Simulation summary

1. BiSbS₃ in C2/m: B3PW91 calculated VBM–CBM gap 1.50 eV
2. Mg₂Cd₃SSe₄ in R3m: r2SCAN meta-GGA calculated VBM–CBM gap 1.60 eV
3. Hf₄SbAsP₂ in P6̄m2, (112̄0) face, 7.4-Å-thick slab: HSE06 hybrid DFT calculated VBM–CBM gap 0.00 eV
4. V₄AgTe₈ (vanadium silver telluride) in F4̄3m, (001) face, 10.9-Å-thick slab: DFT (PBEsol) calculated VBM–CBM gap 0.00 eV
5. TiCo5Al4 in P4/mmm, (101) surface, 8.4 Å film: r2SCAN meta-GGA (remark: doubtful) calculated VBM–CBM gap 0.00 eV
6. SrIr₂Ge₂ (strontium iridium germanide) in I4/mmm, (100) face, 6.3-Å-thick slab: DFT (PBEsol) calculated VBM–CBM gap 0.00 eV
7. ScNbSi (scandium niobium silicide) in P4/nmm: TASK calculated VBM–CBM gap 0.00 eV
8. BaAu₄As₂ (barium gold arsenide) in C2/m, (010) face, 13.2-Å-thick slab: HSE06 hybrid DFT calculated VBM–CBM gap 0.17 eV
9. Sn₂Sb₂STe₄ in C2/m: DFT-LDA calculated VBM–CBM gap 0.00 eV
10. Hf₂Co₃Ge (hafnium cobalt germanide), slab model of the (101̄0) surface, with a thickness of about 9 Å, orientation given in the ordered crystal's own axes: HSE06 hybrid DFT calculated VBM–CBM gap 0.00 eV
11. Pt2Sn5 in R-3m: HSE06 hybrid DFT calculated VBM–CBM gap 0.00 eV
12. PbSnS₂ (lead tin sulfide) in P3̄m1, (101̄0) face, 8.3-Å-thick slab: HISS (remark: doubtful: the cells may differ in a second way, such as a distortion that only some of them made, so their differences needn't come from the stated change) calculated VBM–CBM gap 0.87 eV; vs observed: bulk PbSnS2 (Pnma): optical gap 1.05 eV
13. Ta₂Ru₅As (tantalum ruthenium arsenide) in Pbam, (100) face, 8.1-Å-thick slab: HSE06 hybrid DFT calculated VBM–CBM gap 0.00 eV
14. Pb2SnSSe2 in P-3m1, (11-20) surface, 6.3 Å film: r2SCAN meta-GGA calculated VBM–CBM gap 0.00 eV
15. AlSiSe in C2/m: HSE06 hybrid DFT calculated VBM–CBM gap 1.88 eV
16. Ru₂CuAl₃ intermetallic in P4/nmm, (100) face, 6.3-Å-thick slab: HSE12s calculated VBM–CBM gap 0.00 eV